Simulation summary

Task: estimate the WC result for a (110)-oriented surface of SrSc4Ni5 intermetallic (P4/mmm, #123) (slab thickness = 9.0 Å).
Answer: computed bandgap energy 0.0 eV

Q: What does HSE06 give for a (100)-oriented surface of LaAuAgGe2 (lanthanum gold silver germanide) (I-4m2, #119) (slab thickness = 6.5 Å)?
A: The computed bandgap energy is 0.0 eV.